Relaxed structures from a DFT study of interstitial B in MgZn7Se8 (F-43m)

They can include metastable forms and reference structures, such as a clean host or a free molecule. Learned potentials proposed many of the starting structures, and made any amorphous part.

A periodic cell (BMg4Se32Zn28, charge -1), relaxed in r2SCAN with forces of up to 0.17 eV/Å left:
65
Lattice="0 11.4043 0 -11.4043 0 0 0 0 11.4043" pbc="T T T"
Zn -8.518 2.89 0.005
Zn -2.832 2.867 0.007
Mg -5.672 5.705 0.016
Se -7.069 9.936 1.296
Se -4.274 1.484 1.422
Se -7.154 4.294 1.438
Se -1.401 4.291 1.413
Se -9.99 7.161 1.365
Se -4.211 7.193 1.438
Se -1.448 9.982 1.416
Se -9.901 1.47 1.473
Zn -8.689 11.093 2.635
Zn -2.823 0.064 2.804
Zn -8.563 5.738 2.808
Zn -2.862 5.687 2.825
Zn -0.119 8.454 2.785
Zn -5.694 8.573 2.836
Zn -11.369 2.887 2.87
Zn -5.794 2.816 2.972
Se -10.003 4.376 4.218
Se -1.517 7.135 4.24
Se -10.166 9.824 4.22
Se -4.161 9.944 4.181
Se -1.406 1.467 4.264
B -7.106 2.192 4.344
Se -4.251 4.356 4.284
Se -7.121 7.169 4.258
Se -7.697 0.378 4.672
Zn -8.3 3.193 5.62
Zn -11.313 0.08 5.678
Zn -2.84 2.918 5.668
Zn -5.669 5.767 5.72
Mg -0.018 5.765 5.722
Zn -8.558 8.595 5.684
Zn -2.806 8.595 5.692
Mg -5.569 11.226 5.793
Se -4.261 1.519 7.126
Se -9.905 1.576 7.056
Se -4.224 7.191 7.137
Se -1.4 10.061 7.094
Se -1.445 4.266 7.165
Se -9.948 7.212 7.179
Se -7.069 4.489 7.287
Se -7.121 9.839 7.285
Zn -8.546 0.073 8.451
Zn -2.841 0.059 8.52
Zn -11.367 2.848 8.518
Zn -2.826 5.733 8.539
Zn -0.018 8.613 8.533
Zn -5.698 2.916 8.574
Zn -8.588 5.793 8.64
Zn -5.663 8.507 8.645
Se -1.451 1.497 9.925
Se -4.194 4.278 9.949
Se -9.938 10.02 9.89
Se -7.123 1.464 9.951
Se -9.985 4.287 9.988
Se -7.15 7.17 10.014
Se -1.418 7.173 9.961
Se -4.244 10.035 9.96
Zn -8.584 8.589 11.335
Mg -11.383 0.056 11.383
Zn -5.665 0.075 11.373
Zn -0.009 5.72 11.378
Zn -2.848 8.596 11.378

A periodic cell (BMg8Se64Zn56, atomic moments summing to 0.7 μB), relaxed in r2SCAN:
129
Lattice="-11.4043 0 11.4043 0 11.4043 11.4043 -11.4043 11.4043 0" pbc="T T T"
Zn -2.891 2.956 0.1
Zn -8.448 8.512 0.099
Zn -2.849 0.012 2.849
Zn -2.871 5.687 2.832
Zn -5.722 8.533 2.828
Zn -11.394 8.558 2.849
Zn -5.721 2.866 2.882
Zn -8.541 5.685 2.88
Se -4.278 4.281 4.29
Se -7.125 7.126 4.288
Se -9.976 9.985 4.274
Se -12.825 12.832 4.275
Zn -8.575 2.83 5.746
Zn -2.851 2.851 5.699
Mg -11.403 5.704 5.698
Zn -5.667 5.742 5.732
Mg -0.006 5.705 5.701
Zn -14.249 8.559 5.696
Zn -8.557 8.556 5.698
Mg -17.102 11.404 5.7
Zn -11.402 11.409 5.7
Mg -5.698 11.397 5.703
Se -7.12 4.285 7.122
Se -4.201 7.207 7.069
Se -12.828 9.981 7.122
Se -9.974 12.836 7.124
Se -9.947 7.161 7.158
Se -7.164 9.949 7.158
Se -15.647 12.863 7.159
Se -12.86 15.648 7.157
Zn -5.7 2.863 8.546
Zn -14.256 5.709 8.55
Zn -8.544 5.707 8.546
Zn -2.865 5.724 8.505
Zn -5.687 8.546 8.51
Zn -11.402 8.558 8.542
Zn -14.252 11.412 8.545
Zn -8.558 11.408 8.549
Zn -17.102 8.556 8.552
Zn -11.404 14.257 8.551
Zn -3.082 11.65 8.891
Zn -11.172 19.737 8.878
Se -7.142 7.162 9.926
Se -9.946 9.948 9.937
Se -12.857 12.862 9.939
Se -15.644 15.666 9.923
Se -9.973 4.264 9.951
Se -12.831 7.133 9.965
Se -15.676 9.979 9.967
Se -18.544 12.838 9.952
Se -7.135 12.837 9.974
Se -9.973 15.676 9.976
Se -4.357 9.962 10.064
Se -12.847 18.451 10.06
Zn -8.55 2.858 11.392
Zn -11.394 5.702 11.369
Mg -5.701 5.701 11.393
Zn -14.256 8.557 11.4
Zn -8.538 8.558 11.373
Mg -22.793 11.413 11.403
Zn -17.11 11.419 11.368
Mg -11.404 11.403 11.401
Zn -14.25 14.274 11.373
Zn -8.552 14.26 11.402
Mg -5.705 17.097 11.407
Zn -14.257 19.959 11.437
Zn -5.755 11.426 11.455
Zn -11.384 17.06 11.454
Se -9.949 7.109 12.785
Se -15.652 7.156 12.847
Se -7.135 9.962 12.84
Se -15.703 12.864 12.783
Se -9.942 12.866 12.85
Se -12.845 15.674 12.838
Se -12.795 4.31 12.857
Se -12.867 9.947 12.856
Se -18.5 10.015 12.856
Se -4.295 12.845 12.856
Se -21.338 12.875 12.868
Se -7.164 15.643 12.869
Se -18.565 15.653 12.85
Se -9.961 18.515 12.855
Se -15.658 18.554 12.871
Se -12.855 21.358 12.86
Zn -8.551 5.703 14.245
Zn -11.389 8.526 14.202
Zn -14.291 11.429 14.2
Zn -8.528 11.427 14.231
Zn -17.113 14.263 14.243
Zn -11.384 14.281 14.231
Zn -19.953 11.424 14.265
Zn -22.795 14.261 14.263
Zn -14.259 17.113 14.262
Zn -17.105 19.956 14.264
Se -12.833 7.1 15.564
Se -9.92 9.939 15.595
Se -15.708 9.976 15.562
Se -12.871 12.887 15.596
Se -12.86 18.569 15.644
Se -15.641 21.35 15.645
Se -18.553 12.874 15.655
Se -7.169 12.866 15.666
Se -9.942 15.637 15.663
Se -21.34 15.657 15.652
Se -15.69 15.68 15.676
Se -18.53 18.523 15.68
Zn -14.164 8.642 16.905
Zn -11.481 11.324 16.879
Zn -8.537 8.571 17.096
Zn -19.956 14.26 17.098
Zn -14.242 14.278 17.094
Zn -17.102 17.112 17.102
B -12.843 9.953 17.738
Se -10.038 12.769 18.476
Se -18.533 15.684 18.525
Se -15.679 18.534 18.527
Se -15.644 12.874 18.571
Se -12.863 15.65 18.562
Se -21.343 18.569 18.571
Se -18.563 21.349 18.563
Se -12.555 10.271 19.555
Zn -8.578 11.41 19.926
Zn -11.404 14.232 19.928
Zn -17.121 14.273 19.956
Zn -19.943 17.097 19.961
Se -15.658 15.66 21.345
Se -18.548 18.551 21.348
Se -12.871 13.013 21.497
Se -21.197 21.335 21.49

A periodic cell (BMg4Se32Zn28, atomic moments summing to 0.6 μB), relaxed in r2SCAN with forces of up to 0.36 eV/Å left:
65
Lattice="0 11.4043 0 -11.4043 0 0 0 0 11.4043" pbc="T T T"
Zn -8.566 2.83 0.037
Zn -2.87 2.865 0.045
Zn -11.382 5.74 0.039
Mg -5.73 5.683 0.02
Zn -8.574 8.548 0.028
Zn -5.672 0.024 0.073
Se -1.077 9.355 0.561
Se -1.405 4.294 1.436
Se -4.243 7.165 1.439
Se -7.123 9.991 1.439
Se -9.968 1.441 1.511
Se -4.218 1.416 1.5
Se -7.161 4.221 1.479
Se -9.973 7.171 1.51
B -1.397 10.171 2.238
Zn -8.524 5.728 2.845
Zn -2.822 5.723 2.848
Zn -8.506 0.021 2.888
Zn -11.401 2.887 2.9
Zn -5.668 2.863 2.867
Zn -5.673 8.594 2.852
Zn -2.725 0.076 3.023
Zn -11.385 8.683 3.053
Se -9.903 4.276 4.25
Se -7.138 1.505 4.262
Se -4.266 4.324 4.279
Se -7.087 7.145 4.264
Se -1.476 7.179 4.277
Se -4.252 9.974 4.277
Se -1.381 1.552 4.418
Se -9.873 10.041 4.387
Mg -5.679 0.042 5.707
Zn -8.543 2.881 5.725
Zn -2.877 2.92 5.741
Mg -11.374 5.73 5.692
Zn -5.7 5.73 5.714
Zn -8.482 8.535 5.731
Zn -2.872 8.583 5.724
Zn -11.37 0.047 5.765
Se -7.106 4.291 7.143
Se -1.416 4.256 7.137
Se -4.276 7.134 7.138
Se -7.115 9.969 7.139
Se -1.406 9.99 7.137
Se -9.941 1.476 7.179
Se -4.24 1.497 7.182
Se -9.894 7.152 7.161
Zn -8.479 0.029 8.527
Zn -2.827 0.025 8.539
Zn -2.889 5.604 8.475
Zn -11.375 8.539 8.531
Zn -5.739 8.552 8.53
Zn -11.396 2.893 8.583
Zn -5.721 2.851 8.588
Zn -8.532 5.69 8.586
Se -1.416 6.983 9.823
Se -1.477 1.508 9.944
Se -9.845 9.95 9.862
Se -4.339 10.031 9.912
Se -7.107 1.429 10.024
Se -4.254 4.24 9.966
Se -9.96 4.292 10.023
Se -7.155 7.17 9.968
Zn -3.099 8.312 11.04
Mg -11.292 0.089 11.258

A periodic cell (BMg4Se32Zn28, charge +3), relaxed in HSE06 with forces of up to 0.10 eV/Å left:
65
Lattice="0 11.4043 0 -11.4043 0 0 0 0 11.4043" pbc="T T T"
B -11.366 0 0.139
Zn -8.578 2.787 0.074
Zn -11.376 5.69 0.089
Mg -5.682 5.699 0.088
Zn -2.778 8.602 0.077
Zn -5.685 11.399 0.091
Zn -2.934 2.942 0.211
Zn -8.447 8.459 0.204
Se -10.152 1.226 1.322
Se -1.201 10.183 1.307
Se -4.269 1.407 1.509
Se -7.175 4.197 1.508
Se -1.397 4.287 1.505
Se -9.966 7.107 1.507
Se -4.184 7.194 1.512
Se -7.091 9.979 1.502
Zn -11.34 8.616 2.847
Zn -2.77 0.031 2.855
Zn -5.7 2.849 2.932
Zn -0.028 2.782 2.855
Zn -8.52 5.675 2.926
Zn -2.84 5.712 2.931
Zn -5.669 8.538 2.926
Zn -8.592 11.35 2.851
Se -7.18 1.398 4.25
Se -9.974 4.2 4.248
Se -1.379 7.192 4.247
Se -1.426 1.437 4.337
Se -4.251 4.264 4.347
Se -7.106 7.123 4.343
Se -9.928 9.949 4.335
Se -4.193 9.994 4.253
Zn -8.419 2.956 5.624
Zn -2.97 8.411 5.607
Zn -11.378 11.392 5.588
Zn -2.841 2.858 5.791
Mg -11.373 5.695 5.753
Zn -5.684 5.69 5.761
Zn -8.509 8.533 5.785
Mg -5.686 11.401 5.756
Se -9.919 1.452 7.171
Se -7.105 4.269 7.2
Se -4.261 7.116 7.207
Se -1.446 9.938 7.16
Se -4.206 1.436 7.253
Se -1.414 4.218 7.257
Se -9.931 7.173 7.251
Se -7.157 9.96 7.258
Mg -11.398 11.398 8.546
Zn -5.679 2.845 8.619
Zn -8.522 5.702 8.618
Zn -2.839 5.678 8.624
Zn -0.071 8.393 8.646
Zn -5.699 8.535 8.62
Zn -8.407 0.049 8.688
Zn -11.314 2.974 8.683
Zn -2.989 11.31 8.662
Se -4.219 4.224 10.017
Se -7.156 7.166 10.022
Se -7.073 1.449 10.089
Se -9.913 4.299 10.091
Se -1.44 7.089 10.099
Se -4.295 9.932 10.098
Se -1.232 1.248 10.327
Se -10.128 10.14 10.313

A periodic cell (BMg4Se32Zn28, charge +2, net moment 1 μB), relaxed in HSE06:
65
Lattice="0 11.4043 0 -11.4043 0 0 0 0 11.4043" pbc="T T T"
Zn -8.545 2.847 0.006
Mg -5.684 5.652 0.027
Zn -2.881 8.508 0.001
Zn -2.818 2.777 0.061
Se -10.122 7.143 1.284
Se -7.182 10.085 1.281
Se -9.976 1.481 1.431
Se -1.512 9.942 1.424
Se -4.306 1.424 1.469
Se -7.154 4.235 1.498
Se -1.463 4.268 1.471
Se -4.267 7.122 1.496
Zn -8.771 5.653 2.639
Zn -5.687 8.732 2.635
Zn -8.605 0.011 2.807
Zn -0.057 8.564 2.804
Zn -5.771 2.799 2.904
Zn -0.005 2.844 2.863
Zn -2.85 5.718 2.909
Zn -2.882 11.366 2.858
Se -7.682 7.654 3.714
Se -9.911 4.23 4.245
Se -4.265 9.871 4.244
Se -10.121 10.081 4.226
Se -7.155 1.367 4.258
Se -1.472 1.433 4.251
Se -1.411 7.114 4.25
Se -4.324 4.281 4.577
Zn -6.384 6.374 4.97
Zn -8.504 2.807 5.644
Zn -2.852 8.453 5.647
Zn -0.085 0.039 5.717
Mg -11.375 5.656 5.711
Zn -8.766 8.728 5.718
Mg -5.682 11.34 5.713
Zn -2.758 2.722 5.843
B -5.252 5.217 6.149
Se -9.934 1.422 7.098
Se -6.833 4.293 7.072
Se -4.326 6.789 7.084
Se -9.911 7.122 7.137
Se -7.153 9.872 7.134
Se -1.465 9.894 7.097
Se -4.22 1.354 7.19
Se -1.381 4.182 7.185
Zn -0.006 8.503 8.524
Zn -8.545 11.363 8.522
Zn -5.578 2.724 8.643
Zn -11.343 2.775 8.592
Zn -2.759 5.526 8.643
Zn -8.509 5.722 8.562
Zn -5.771 8.461 8.566
Zn -2.82 11.305 8.588
Se -7.159 1.433 9.935
Se -1.457 1.416 9.949
Se -9.936 4.268 9.947
Se -1.472 7.115 9.934
Se -9.976 9.935 9.886
Se -4.307 9.897 9.943
Se -4.218 4.178 10.013
Se -7.155 7.108 9.998
Zn -5.686 0.043 11.323
Zn -0.085 5.649 11.328
Zn -8.604 8.56 11.355
Mg -11.402 11.372 11.398

A periodic cell (BMg4Se32Zn28, charge +1), relaxed in HSE06 with forces of up to 0.17 eV/Å left:
65
Lattice="0 11.4043 0 -11.4043 0 0 0 0 11.4043" pbc="T T T"
Zn -8.528 2.847 0.011
Mg -5.677 5.649 0.024
Zn -2.886 8.485 0.014
Mg -11.394 11.361 0.004
Zn -2.812 2.77 0.075
Se -10.134 7.141 1.267
Se -7.174 10.1 1.261
Se -9.973 1.478 1.432
Se -1.511 9.935 1.424
Se -4.301 1.42 1.486
Se -7.136 4.239 1.508
Se -1.46 4.268 1.481
Se -4.274 7.105 1.515
Zn -8.778 5.652 2.638
Zn -5.715 8.723 2.644
Zn -8.589 0.019 2.815
Zn -0.064 8.547 2.814
Zn -0.003 2.84 2.875
Zn -2.883 11.351 2.876
Zn -5.713 2.85 2.957
Zn -2.893 5.664 2.961
Se -7.837 7.77 3.595
Se -10.136 10.098 4.226
Se -7.14 1.386 4.266
Se -1.471 1.429 4.265
Se -9.906 4.229 4.263
Se -1.424 7.1 4.263
Se -4.275 9.854 4.261
Se -4.284 4.251 4.589
Zn -6.512 6.5 4.845
Zn -0.087 0.047 5.733
Zn -8.448 2.856 5.695
Mg -11.381 5.649 5.719
Zn -2.893 8.402 5.699
Zn -8.776 8.73 5.718
Mg -5.678 11.347 5.722
Zn -2.783 2.75 5.832
B -5.396 5.386 5.972
Se -9.915 1.42 7.101
Se -6.813 4.275 7.093
Se -4.29 6.772 7.111
Se -9.907 7.107 7.14
Se -7.137 9.857 7.135
Se -1.456 9.879 7.102
Se -4.204 1.336 7.207
Se -1.361 4.168 7.202
Zn -8.448 5.672 8.511
Zn -5.713 8.403 8.521
Zn -0.005 8.484 8.534
Zn -8.526 11.359 8.529
Zn -11.326 2.769 8.599
Zn -5.589 2.762 8.609
Zn -2.787 5.534 8.617
Zn -2.81 11.29 8.6
Se -7.138 1.437 9.937
Se -9.913 4.268 9.945
Se -1.472 7.093 9.946
Se -9.976 9.934 9.888
Se -4.302 9.88 9.948
Se -1.441 1.402 9.964
Se -4.206 4.166 10.034
Se -7.14 7.095 9.983
Zn -5.668 0.048 11.317
Zn -0.083 5.631 11.32
Zn -8.592 8.548 11.344

A periodic cell (BMg4Se32Zn28, net moment 1 μB), relaxed in HSE06 with forces of up to 0.12 eV/Å left:
65
Lattice="0 11.4043 0 -11.4043 0 0 0 0 11.4043" pbc="T T T"
Se -4.239 1.385 1.306
Se -7.242 4.318 1.32
Se -1.378 4.266 1.319
Se -4.278 7.253 1.344
Se -9.964 1.459 1.446
Se -9.991 7.164 1.399
Se -7.159 9.997 1.41
Se -1.444 9.978 1.433
Zn -5.648 2.956 2.556
Zn -2.937 5.661 2.625
Zn -2.872 0.004 2.816
Zn -0.003 2.887 2.814
Zn -8.584 5.713 2.812
Zn -0.041 8.542 2.838
Zn -5.698 8.588 2.812
Zn -8.536 0.047 2.855
B -4.271 4.324 3.417
Se -7.093 1.558 4.122
Se -1.54 7.11 4.14
Se -1.422 1.435 4.244
Se -9.959 4.269 4.219
Se -7.144 7.157 4.236
Se -9.982 9.985 4.22
Se -4.264 9.98 4.222
Se -4.588 3.973 5.216
Mg -5.714 0.089 5.625
Zn -8.525 2.856 5.623
Mg -0.038 5.74 5.619
Zn -2.85 8.549 5.619
Zn -8.574 8.589 5.669
Zn -11.389 11.393 5.659
Zn -2.63 2.625 5.982
Zn -5.938 5.933 5.961
Se -9.966 1.439 7.059
Se -9.98 7.172 7.093
Se -7.153 10.004 7.077
Se -1.426 9.968 7.067
Se -7.25 4.282 7.207
Se -1.38 4.291 7.187
Se -4.264 7.217 7.159
Se -4.261 1.348 7.257
Zn -8.568 0.006 8.498
Zn -11.348 2.85 8.53
Zn -2.867 5.714 8.546
Zn -5.735 8.631 8.527
Zn -0.005 8.566 8.503
Zn -5.727 2.856 8.561
Zn -8.65 5.747 8.573
Zn -2.822 11.318 8.579
Se -1.413 1.433 9.883
Se -4.256 4.259 9.926
Se -7.19 7.206 9.889
Se -1.425 7.159 9.938
Se -9.96 9.966 9.902
Se -7.16 1.419 9.955
Se -10.005 4.29 9.969
Se -4.292 9.973 9.968
Zn -2.811 2.835 11.324
Mg -5.72 5.759 11.333
Mg -11.389 0.011 11.38
Zn -8.604 2.84 11.363
Zn -11.401 5.739 11.366
Zn -8.569 8.579 11.376
Zn -2.825 8.598 11.365
Zn -5.732 11.386 11.366

A periodic cell (BMg4Se32Zn28, charge -1), relaxed in HSE06:
65
Lattice="0 11.4043 0 -11.4043 0 0 0 0 11.4043" pbc="T T T"
Se -7.333 4.319 1.231
Se -4.258 1.345 1.256
Se -9.988 1.449 1.44
Se -1.409 4.289 1.355
Se -9.998 7.164 1.398
Se -4.253 7.226 1.398
Se -7.157 9.983 1.408
Se -1.459 9.982 1.438
Zn -5.604 3.075 2.424
Zn -2.888 0.034 2.815
Zn -8.535 0.052 2.846
Zn -0.027 2.89 2.804
Zn -8.571 5.708 2.802
Zn -5.691 8.574 2.814
Zn -0.02 8.574 2.829
Zn -2.954 5.64 2.856
B -4.325 4.286 3.429
Se -7.109 1.579 4.046
Se -9.956 4.265 4.208
Se -7.104 7.112 4.248
Se -1.487 7.177 4.18
Se -9.973 9.996 4.229
Se -4.272 10 4.227
Se -1.45 1.465 4.264
Se -4.734 3.771 5.251
Zn -11.398 0.015 5.645
Mg -5.702 0.185 5.604
Zn -8.489 2.855 5.603
Mg -0.001 5.758 5.629
Zn -8.533 8.58 5.641
Zn -2.844 8.589 5.637
Zn -5.816 5.826 5.924
Zn -2.687 2.743 5.978
Se -9.952 1.441 7.043
Se -7.131 10.02 7.044
Se -9.942 7.197 7.103
Se -4.248 7.218 7.144
Se -1.405 9.985 7.08
Se -7.273 4.294 7.232
Se -1.359 4.322 7.2
Se -4.216 1.327 7.309
Zn -11.352 2.84 8.507
Zn -5.724 2.851 8.546
Zn -2.865 5.722 8.55
Zn -5.733 8.623 8.493
Zn -0.001 8.558 8.507
Zn -8.559 11.399 8.474
Zn -8.646 5.747 8.595
Zn -2.804 11.301 8.62
Se -7.168 1.406 9.941
Se -1.407 1.45 9.893
Se -4.252 4.257 9.924
Se -7.172 7.214 9.889
Se -9.944 9.958 9.894
Se -10.043 4.29 9.952
Se -1.421 7.162 9.954
Se -4.294 9.935 9.965
Zn -8.66 2.811 11.315
Zn -5.739 11.355 11.34
Zn -2.814 2.842 11.353
Zn -0.019 5.719 11.39
Mg -5.706 5.759 11.366
Zn -8.562 8.567 11.379
Zn -2.849 8.573 11.395
Mg -11.398 11.399 11.371

A periodic cell (BMg4Se32Zn28, charge +2, net moment 1 μB), relaxed in HSE06:
65
Lattice="0 11.4043 0 -11.4043 0 0 0 0 11.4043" pbc="T T T"
Zn -8.63 2.774 0.004
Zn -2.758 8.641 0.008
Zn -5.717 0.011 0.099
Mg -5.662 5.68 0.113
Zn 0 5.72 0.095
B -0.281 0.312 0.23
Zn -8.402 8.407 0.16
Zn -3.018 3.029 0.279
Se -10.245 1.293 1.3
Se -1.261 10.263 1.286
Se -4.319 1.431 1.547
Se -7.216 4.171 1.474
Se -1.421 4.335 1.549
Se -9.963 7.117 1.513
Se -4.155 7.233 1.479
Se -7.109 9.973 1.516
Zn -11.333 8.673 2.819
Zn -8.66 11.342 2.824
Zn -2.779 0.051 2.871
Zn -0.044 2.802 2.882
Zn -5.768 2.86 2.949
Zn -8.544 5.648 2.919
Zn -5.64 8.553 2.921
Zn -2.853 5.777 2.954
Se -7.259 1.407 4.253
Se -9.955 4.149 4.266
Se -4.267 4.278 4.325
Se -7.078 7.089 4.284
Se -1.393 7.271 4.251
Se -4.136 9.97 4.261
Se -1.416 1.429 4.37
Se -9.981 9.992 4.369
Mg -5.634 0.044 5.659
Mg -0.02 5.654 5.661
Zn -8.494 8.511 5.702
Zn -2.862 8.516 5.745
Zn -0.004 0.008 5.763
Zn -8.519 2.861 5.753
Zn -2.853 2.868 5.765
Zn -5.684 5.691 5.759
Se -9.866 7.027 7.079
Se -7.007 9.887 7.077
Se -4.215 1.461 7.239
Se -7.095 4.235 7.183
Se -1.44 4.23 7.238
Se -4.226 7.106 7.187
Se -9.986 1.357 7.331
Se -1.35 10.002 7.337
Zn -5.698 2.834 8.635
Zn -8.498 5.676 8.596
Zn -2.821 5.706 8.635
Zn -11.231 8.306 8.574
Zn -5.672 8.511 8.597
Zn -8.302 11.241 8.573
Zn -11.39 2.966 8.692
Zn -2.968 11.393 8.688
Mg -11.297 11.302 9.144
Se -9.66 9.666 9.879
Se -7.121 1.394 10.036
Se -4.234 4.246 10.002
Se -7.078 7.09 9.995
Se -1.383 7.134 10.038
Se -9.96 4.327 10.065
Se -4.316 9.971 10.076
Se -1.461 1.475 10.354

A periodic cell (BMg4Se32Zn28, charge +3), relaxed in DD-RSH-CAM with forces of up to 0.11 eV/Å left:
65
Lattice="0 11.4043 0 -11.4043 0 0 0 0 11.4043" pbc="T T T"
B -11.368 0 0.134
Zn -8.577 2.788 0.081
Zn -11.376 5.691 0.091
Mg -5.68 5.701 0.085
Zn -2.778 8.602 0.084
Zn -5.685 11.399 0.093
Zn -2.925 2.932 0.195
Zn -8.457 8.468 0.188
Se -10.16 1.217 1.312
Se -1.194 10.19 1.298
Se -4.266 1.408 1.507
Se -7.164 4.207 1.502
Se -1.398 4.282 1.503
Se -9.965 7.111 1.505
Se -4.193 7.185 1.507
Se -7.096 9.978 1.5
Zn -11.344 8.615 2.846
Zn -8.592 11.355 2.849
Zn -2.77 0.027 2.854
Zn -5.701 2.847 2.932
Zn -0.022 2.782 2.854
Zn -8.523 5.675 2.926
Zn -2.836 5.713 2.932
Zn -5.669 8.541 2.926
Se -7.177 1.391 4.261
Se -1.431 1.441 4.336
Se -9.981 4.203 4.259
Se -4.253 4.266 4.345
Se -7.104 7.121 4.341
Se -1.372 7.189 4.26
Se -9.924 9.944 4.333
Se -4.197 10 4.265
Zn -8.433 2.943 5.635
Zn -2.955 8.427 5.62
Zn -11.378 11.391 5.581
Zn -2.844 2.861 5.79
Mg -11.372 5.696 5.75
Zn -5.684 5.69 5.766
Zn -8.505 8.531 5.784
Mg -5.684 11.402 5.752
Se -9.932 1.438 7.183
Se -4.216 1.431 7.242
Se -1.408 4.229 7.245
Se -7.11 4.264 7.201
Se -4.257 7.12 7.206
Se -9.937 7.163 7.24
Se -1.435 9.95 7.173
Se -7.146 9.966 7.246
Mg -11.398 11.398 8.549
Zn -5.678 2.847 8.618
Zn -8.519 5.704 8.617
Zn -2.841 5.678 8.623
Zn -0.065 8.386 8.65
Zn -5.7 8.533 8.619
Zn -8.398 0.044 8.69
Zn -11.319 2.982 8.686
Zn -2.996 11.315 8.666
Se -4.227 4.231 10.023
Se -7.149 7.159 10.028
Se -7.071 1.453 10.093
Se -9.908 4.302 10.096
Se -1.445 7.086 10.103
Se -4.298 9.927 10.103
Se -1.226 1.238 10.319
Se -10.139 10.147 10.306

A periodic cell (BMg4Se32Zn28, charge +2, net moment 1 μB), relaxed in DD-RSH-CAM with forces of up to 0.10 eV/Å left:
65
Lattice="0 11.4043 0 -11.4043 0 0 0 0 11.4043" pbc="T T T"
Zn -8.541 2.849 0.01
Mg -5.683 5.652 0.031
Zn -2.883 8.504 0.005
Zn -2.817 2.776 0.063
Se -10.132 7.145 1.275
Se -7.185 10.095 1.271
Se -9.984 1.479 1.424
Se -1.509 9.95 1.416
Se -4.309 1.424 1.474
Se -7.144 4.242 1.502
Se -1.464 4.269 1.475
Se -4.274 7.112 1.5
Zn -8.776 5.658 2.633
Zn -5.693 8.74 2.628
Zn -8.605 0.013 2.806
Zn -0.059 8.564 2.804
Zn -5.764 2.802 2.914
Zn -0.001 2.845 2.866
Zn -2.853 5.713 2.918
Zn -2.883 11.361 2.862
Se -7.69 7.662 3.707
Se -1.477 1.436 4.249
Se -10.13 10.09 4.224
Se -7.146 1.357 4.267
Se -9.908 4.236 4.254
Se -1.403 7.105 4.26
Se -4.272 9.867 4.254
Se -4.333 4.289 4.583
Zn -6.386 6.375 4.967
Zn -8.494 2.81 5.649
Zn -0.091 0.046 5.722
Mg -11.37 5.656 5.711
Zn -2.855 8.444 5.652
Zn -8.771 8.734 5.714
Mg -5.681 11.335 5.714
Zn -2.759 2.724 5.844
B -5.242 5.206 6.16
Se -9.929 1.422 7.097
Se -6.829 4.302 7.064
Se -4.335 6.782 7.076
Se -9.909 7.113 7.131
Se -7.142 9.869 7.127
Se -1.466 9.89 7.095
Se -4.227 1.345 7.183
Se -1.372 4.189 7.178
Zn -0.002 8.501 8.522
Zn -8.541 11.359 8.519
Zn -5.579 2.728 8.639
Zn -11.341 2.775 8.593
Zn -2.761 5.525 8.641
Zn -8.499 5.717 8.558
Zn -5.764 8.451 8.562
Zn -2.819 11.303 8.589
Se -7.162 1.436 9.931
Se -9.931 4.269 9.947
Se -1.477 7.119 9.93
Se -9.983 9.943 9.889
Se -4.31 9.891 9.943
Se -1.452 1.411 9.954
Se -4.226 4.184 10.021
Se -7.146 7.099 10.007
Zn -5.682 0.05 11.315
Zn -0.091 5.644 11.32
Zn -8.604 8.561 11.352
Mg -11.402 11.373 11.397

A periodic cell (BMg4Se32Zn28, charge +1), relaxed in DD-RSH-CAM with forces of up to 0.10 eV/Å left:
65
Lattice="0 11.4043 0 -11.4043 0 0 0 0 11.4043" pbc="T T T"
Zn -8.519 2.847 0.015
Mg -5.679 5.649 0.029
Zn -2.887 8.482 0.019
Mg -11.393 11.362 0.005
Zn -2.807 2.764 0.084
Se -10.155 7.138 1.246
Se -7.171 10.123 1.243
Se -9.977 1.479 1.428
Se -1.51 9.942 1.423
Se -4.304 1.417 1.494
Se -7.132 4.242 1.521
Se -1.457 4.267 1.491
Se -4.281 7.101 1.525
Zn -8.787 5.663 2.627
Zn -5.724 8.737 2.632
Zn -8.589 0.019 2.815
Zn -0.061 8.55 2.815
Zn -11.402 2.838 2.884
Zn -2.886 11.347 2.883
Zn -5.705 2.852 2.971
Zn -2.898 5.658 2.973
Se -7.847 7.786 3.584
Se -10.154 10.119 4.229
Se -7.136 1.376 4.273
Se -1.48 1.432 4.265
Se -9.897 4.233 4.265
Se -1.418 7.098 4.267
Se -4.282 9.845 4.267
Se -4.294 4.256 4.605
Zn -6.519 6.512 4.84
Zn -0.099 0.059 5.745
Zn -8.438 2.859 5.701
Mg -11.375 5.65 5.717
Zn -2.899 8.393 5.706
Zn -8.785 8.74 5.707
Mg -5.679 11.34 5.72
Zn -2.783 2.748 5.841
B -5.394 5.386 5.976
Se -9.907 1.418 7.098
Se -6.8 4.279 7.083
Se -4.297 6.762 7.105
Se -9.897 7.102 7.135
Se -7.132 9.849 7.126
Se -1.46 9.873 7.099
Se -4.207 1.321 7.204
Se -1.348 4.167 7.2
Zn -8.436 5.664 8.505
Zn -5.706 8.394 8.512
Zn 0.001 8.482 8.53
Zn -8.52 11.353 8.523
Zn -11.317 2.764 8.603
Zn -5.582 2.76 8.608
Zn -2.787 5.527 8.616
Zn -2.808 11.282 8.603
Se -7.141 1.44 9.927
Se -9.906 4.269 9.948
Se -1.482 7.101 9.934
Se -9.977 9.938 9.889
Se -4.305 9.87 9.948
Se -1.438 1.4 9.966
Se -4.208 4.165 10.046
Se -7.137 7.093 9.989
Zn -5.656 0.062 11.302
Zn -0.099 5.622 11.305
Zn -8.589 8.55 11.348
